* one-third dissociated H2S monolayer on zinc-blende ZnS(110) (one molecule per surface Zn, fragments SH and H), band of the S-H stretch of SH bonded to Zn (the lower in wavenumber of 2 such; one mode per cell), supercell cross-section 1.2 nm²: r2SCAN+rVV10 average length of the bonds undergoing the stretching vibration 1.349 Å, Cartesian interatomic force constant along the bond 23.6 eV/Å²
* clean AlN(000-1) 2x2, Al adatom model, neutral In atom on Al's site, periodic surface cell, 1.00 nm²: r2SCAN+rVV10 mean length of the In atom's bonds to the host (in an adatom's place) 2.21 Å, average bond length between In in the second atomic layer and its host neighbors 2.16 Å, mean length of the In atom's bonds to the host (in the fourth atomic layer) 2.10 Å, mean bond length ⟨d(In–host)⟩ for In at a site in the 6th atomic layer 2.09 Å
* net ALD reaction Pt(CH2CHCH2)2(g) + 1/2 Si2H6(g) → PtSi(s) + 1/2 H2(g) + 2 CH3CHCH2(g): r2SCAN+rVV10//rev-vdW-DF2 (remark: this method missed its lab check, putting depositions too far uphill) electronic energy of reaction -3.65 eV, Gibbs free energy change at 200 °C for gaseous reactants and products each at 1 bar -4.28 eV, Gibbs free energy change at 300 °C for gaseous reactants and products each at 1 bar -4.44 eV, Gibbs free energy change at 400 °C for gaseous reactants and products each at 1 bar -4.59 eV
* isolated neutral Cl–Hf diatomic system, interaction energy as a fraction of the bare internuclear repulsion, lowest state identified: scalar-relativistic r2SCAN (remark: not checked against measurements) ratio of the interatomic potential to the unscreened nuclear Coulomb repulsion at 0.7 Å 0.0212, ratio of the interatomic potential to the unscreened nuclear Coulomb repulsion at 0.8 Å 0.0149, ratio of the interatomic potential to the unscreened nuclear Coulomb repulsion at 0.9 Å 0.0104
* amorphous oxide with a metal composition of In:Ga:Zn = 1:1:4, O atom (bonded to 2 In and 2 Zn at 1.98 to 2.32 Å), quenched, defect-free, sample ID 3: LAK on r2SCAN geometries (remark: such values missed their lab check; a learned potential made the glass) C_Q(¹⁷O) 1.60 MHz
* an O vacancy in amorphous Ga-Zn oxide (Ga:Zn = 1:1): DD-PBE0 (remark: a learned potential made the glass; not checked against measurements; in r2SCAN it would probably ionise first at most sites; a larger cell would probably lower r2SCAN's barrier at some sites) inter-site standard deviation of the lowest single-step vacancy migration energy, charge 0 0.55 eV
* alpha-cristobalite SiO2 (101) surface, single silanol coverage 4.9 /nm², reaction O-H* + SiMe3Cl → O-SiMe2Cl* + CH4 (first ligand exchange), periodic surface cell, 1.63 nm²: r2SCAN+rVV10 (remark: this method missed its lab check on barriers; a lower path may exist; other bonds change too) forward reaction barrier from the adsorbed state 1.89 eV, transition-state energy relative to the separated reactants 1.36 eV, Ea,rev (from adsorbed products) 2.98 eV, overall reaction barrier, maximum energy rise from any state to a subsequent state, including product desorption 1.89 eV
* a-InGaO (In:Ga = 1:1), hydroxyl's O at interstitial H (charge +1): r2SCAN with a full core hole (remark: such values missed their lab check; a learned potential made the glass; some sites include a lasting rearrangement of the glass) mean O K-edge XAS centroid shift over 16 sites, relative to the same atom in the defect-free structure 1.04 eV, O K-edge absorption centroid shift relative to the same atom without the defect, minimum over 16 sites 0.68 eV, change in centroid energy of an atom's O K-edge absorption on introducing the defect, highest of 16 sites 1.36 eV, standard deviation (1σ) of the O K-edge absorption centroid shift over 16 sites 0.21 eV, shift of the centroid of the O K-edge absorption (relative to the same atom without the defect, mean over the 3 sites where it's bonded to 2 In) 1.00 eV, first-moment (centroid) shift ΔE of the O K-edge absorption versus the same atom in the defect-free host, mean for the 5 sites coordinated to 2 In and 1 Ga 1.06 eV
* BaPtSi3 (I4mm), r2SCAN structure: LAK + Boltzmann transport with a constant mean free path (remark: the same calculation in r2SCAN missed its lab check) single-band carrier concentration at 295 K from the absolute value of the mean RH 3.70 ×10²² cm⁻³, Hall mobility per nanometre of carrier mean free path (T = 295 K) 1.01 cm² V⁻¹ s⁻¹
* Ge-H bond oxidation by H2O2 in water (SiGe cluster model Ge(SiH3)F2-H), 3 extra explicit H2O, [etchant] = 1 M, multistep oxidation pathway: B3LYP-D4/C-PCM (remark: this method missed its lab check; ωB97M-V's barriers for Ge and SiGe are far above those from measured etch rates) free energy rise between the two structures that determine the ωB97M-V barrier (25 °C) 115.6 kJ/mol
* the reaction AlHCl* → AlCl* + H* on Ni(111): harmonic transition-state theory on RPBE//rev-vdW-DF2 (remark: the saddle is mainly another motion than the bond's breaking) log10 k_fwd (s⁻¹) at 200 °C 12.1, log10 k_fwd (s⁻¹) at 300 °C 12.2, log10 k_fwd (s⁻¹) at 400 °C 12.3, log10 of the reverse rate constant in s⁻¹ at 300 °C, per site at unit coverages 3.8
* isolated slab with 8 metal-atom layers built from bulk ferroelectric Pca21 Hf0.5Zr0.5O2 in the (011) orientation, polar along c, Hf and Zr ordered in alternate layers, after adsorption of 1 HCl on each face of the 37 Å² cell: r2SCAN+rVV10 (remark: not checked against measurements; it may have no barrier to the lower form; only metastable) interplanar spacing of cation planes 7 and 8, indexed from the surface the polarization points toward 1.574 Å
* polar Pca2₁ HfO2 with cation-site fractions of 12.5% La and 6.25% W, σ = 0, Hf26La4W2O64 SQS (one configuration), monodomain, direction 1 = longest axis, direction 3 = +P defined from the fluorite structure: DFT-HSE06 (remark: not checked against measurements) C11 213 GPa, C22 342 GPa, C33 332 GPa, C23 123 GPa, C13 53 GPa, C12 102 GPa
* Al2O3 in the amorphous state, reaction Al-O + H2O → Al-OH + H-O of one molecule with one Al-O bond, attack on the Al of an AlO4 unit at one 1.72 Å bond chosen for a low saddle point, leaving O shared by 3 Al at 127° and 148° to that bond: PBE0-D3(BJ) on r2SCAN+rVV10 geometries (remark: a learned potential made the glass; the attacked bond doesn't fully break; a higher saddle may lie on the way) theoretical Γ-point band gap of the cell at the transition state 6.44 eV
* attack of aqueous OH⁻ on SiGe beneath its native oxide (modeled by the Ge(OSiH3)(SiH3)2-SiH3 cluster) with rupture of the Ge–Si bond, associative pathway, 3 additional explicit waters, etchant concentration 1 mol/L: ωB97M-V/SMD//B3LYP-D4 (remark: this method missed its lab check; rough, as its top isn't a saddle; ωB97M-V's barriers for Ge and SiGe are far above those from measured etch rates) contribution of the gas-phase electronic energy to Δ‡G at T = 25 °C 19.0 kJ/mol, implicit solvation term in ΔG‡ (25 °C) 20.0 kJ/mol, zero-point energy contribution to the Gibbs free energy of activation at 25 °C 5.8 kJ/mol, ΔH‡_thermal (25 °C, excl. ZPE) 2.9 kJ/mol, −TΔ‡S (25 °C) 46.3 kJ/mol
* near-interface C dangling bond (top-layer C_Si, three C–C back bonds) in model 4 of polar-face 4H-SiC/SiO2, 0.9 Å into the 4H-SiC from interface 1, the Si face, (0001), of 4H-SiC against SiO2, total charge 0, reaction: among the atoms of C• + NH3, a step that breaks Si-N and forms C-N: RPBE + transition-state theory with a kT/h prefactor (remark: one path at one site in one model; a more direct path may be much lower; not checked against measurements) log10 of the forward rate per second (at 125 °C) 7.7, log10 of the forward rate per second (at 400 °C) 10.1
* bare Pt(111) surface, reaction MoCl5 → MoCl4* + Cl* at a full inhibitor layer of (dimethylamino)trimethylsilane (bound by SiMe3(NMe2) → SiC5H14N* + ½ H2; 1.8 per nm²), less one molecule per cell,, simulation cell cross-section 1.67 nm²: rev-vdW-DF2//r2SCAN+rVV10 (remark: not checked against measurements; an unconfirmed saddle; its electronic state is in doubt) transition-state energy relative to the adsorbed state 0.19 eV
* isolated neutral Fe–Hg diatomic system, energies in the center-of-mass system, collision at zero impact parameter, lowest state found: scalar-relativistic PBE0 (remark: not checked against measurements) minimum approach distance at an energy of 1 eV 2.199 Å, minimum approach distance at an energy of 3 eV 1.971 Å, minimum approach distance at an energy of 10 eV 1.697 Å, minimum approach distance at an energy of 30 eV 1.430 Å, minimum approach distance at an energy of 100 eV 1.127 Å, minimum approach distance at an energy of 300 eV 0.880 Å
* amorphous SiOₓ with x = 1.75 (modelled as Si40O70), one H2 molecule, at one cell's lowest site, centred 3.07 Å from the nearest atom of the undisturbed glass, closest contact H to O 2.85 Å: PBE0-D3(BJ) on r2SCAN+rVV10 geometries (remark: not checked against measurements; the glass is a bond-switching model) E_sol (vs. free gas, < 0 if bound) -0.15 eV
* the hcp Ru(0001) / one sheet of graphene / hcp Ru(0001) junction, listed from the bottom up, matched at 13:16:13 surface cells, strained by up to 0.5%, each crystal's close-packed rows turned from the last one's by 14° then 14°, taking the sheet's zigzag rows: vdW-DF-cx (remark: the same calculation in r2SCAN missed its lab check; an idealized interface; a layer is distorted or partly rebuilt) work of adhesion (between the graphene and the upper Ru) 1.44 J/m²
* gas-phase reaction SiMe3(OiPr) → SiMe3(OH) + propene: transition-state theory on PBE0-D3(BJ) (remark: not checked against measurements) log10 k∞ (s⁻¹) at 200 °C -14.2, log10 k∞ (s⁻¹) at 300 °C -9.3, log10 k∞ (s⁻¹) at 400 °C -5.8
* 2H-WSe2 (P6_3/mmc), ruthenium interstitial defect (Ru_{i}), Δμi = 0 for all elements, relative to the elemental phases: rev-vdW-DF2 with HSE06 band edges (remark: a lower state may be missing; not checked against measurements) energy of defect formation with the Fermi level at the gap centre 3.97 eV, ground-state defect charge for EF − EV = Eg/2 0.00 e
* H interstitial in 2:1:1 (In:Ga:Zn) amorphous In-Ga-Zn oxide, 171-atom supercell, sample 2: HSE06 (relaxed in HSE06) + transition-state theory with r2SCAN prefactors (remark: a learned potential made the glass; the activation energy is too high, to judge by measurements) activation energy of diffusion for the defect in the +1 charge state, 100–400 °C 1.17 eV, log10 of the diffusion pre-exponential factor D0 in cm²/s, charge state +1, 100 to 400 °C -1.7
* CuAu-I ordered InGaAs2 (P-4m2), Ag migration by the interstitial mechanism, an ordered alloy, path: the lowest for long-range travel, charge +1: DFT-r2SCAN (remark: a rival form or path lies close; not checked against measurements) migration volume (positive if pressure raises the barrier) 3.2 Å3, slope of migration energy vs. tensile biaxial strain in the (001) plane -12 meV/%, minimum strain derivative of the migration barrier over orientations, for tensile strain under uniaxial stress along [100] of the tetragonal cell -24 meV/%, highest slope of migration energy versus tensile strain among orientations, uniaxial stress along [100] (tetragonal axes) 12 meV/%
* the aqueous equilibrium [CoF2(H2O)4] + F⁻ ⇌ [CoF3(H2O)3]⁻ + H2O: PBE0-D3(BJ)/SMD//B3LYP-D4 with 12 explicit outer waters (remark: the same calculation in ωB97M-V/SMD missed its lab check; the method's mean absolute error on like measurements is 2.2 log units) log10 of the stability constant at 25 °C 1.5
* P42/nmc ZrO2 with 12.5 cation% Ce layered plane by plane into adjacent cation planes normal to the polar phase's c-axis, Zr28Ce4O64 cell at its equilibrium lattice parameters: DFT (LDA) (remark: the same calculation in r2SCAN+rVV10 missed its lab check) ΔE relative to the polar Pca2_1 phase -19.5 meV per formula unit
* O interstitial in 3:1:2 (In:Ga:Zn) amorphous In-Ga-Zn oxide, at a site where it rests at charge 0 as a peroxide ion, with O bonded to Ga at 1.95 Å, Zn at 2.38 Å, and O bonded to Zn at 1.98 Å, In at 2.40 Å, In at 2.50 Å, Fermi level at the conduction band minimum, against ½O2: DD-PBE0 (remark: a learned potential made the glass; not checked against measurements, and a related check on crystals missed; a single hole may be bound too weakly; one site in one model; includes a lasting rearrangement of the glass) formation energy at charge -1 -0.04 eV
* gaseous BCl(OMe), name: chloro(methoxo)boron: ωB97M-V without VV10//ωB97X-D3(BJ) magnitude of the dipole moment 2.57 D
* gaseous Pt(CO)3⁻, doublet, anion of: tricarbonylplatinum: ωB97X-D3(BJ) q_Hirshfeld(Pt) -0.06 e, sum of the C and O Hirshfeld charges in each carbonyl ligand -0.32 e, Hirshfeld spin on Pt 0.20, spin population per CO ligand (Hirshfeld) 0.27
* a free-standing (011) film of 8 cation layers cut from polar orthorhombic (Pca21) HfO2, polar axis c, with 2 H2O taken up on each face and 1 × (H⁺ taken off on the positive face and H⁺ added on the negative face) per 37 Å² cell: r2SCAN+rVV10 (remark: not checked against measurements) deviation of the cation interplanar spacing d_1,2 from its bulk value (planes indexed from the surface with positive polarization charge) -5.3 %, deviation of the cation interplanar spacing d_2,3 from its bulk value (planes indexed from the surface with positive polarization charge) 2.8 %, deviation of the cation interplanar spacing d_3,4 from its bulk value (planes indexed from the surface with positive polarization charge) -0.8 %, deviation of the cation interplanar spacing d_4,5 from its bulk value (planes indexed from the surface with positive polarization charge) 0.4 %, deviation of the cation interplanar spacing d_5,6 from its bulk value (planes indexed from the surface with positive polarization charge) -0.3 %, deviation of the cation interplanar spacing d_6,7 from its bulk value (planes indexed from the surface with positive polarization charge) 1.0 %
* N-vacancy defect near the interface between Si3N4 and Si(001), 0.1 Å into the Si from interface 1, total charge +1, reaction: among the atoms of the N vacancy + H2, a step that breaks H-H and forms Si-H and Si-H: DFT-HSE06 (remark: one path at one site in one model; not checked against measurements) energy difference between final and initial states, E_f − Ei -1.96 eV
* acidic Si–C hydrolysis (cluster: Si(CH3)3-CH3, model for: low-k SiCOH, etchant: aq. H3O⁺), 3 extra explicit H2O, [etchant] = 1 M, direct, adduct-free alternative to the lowest pathway found: ωB97M-V/C-PCM//B3LYP-D4 (remark: this method missed its lab check; probably too high, as the hydronium must stay beside the bond) Δ‡G at 25 °C (greatest increase from the reactants or any preceding local minimum) 166.8 kJ/mol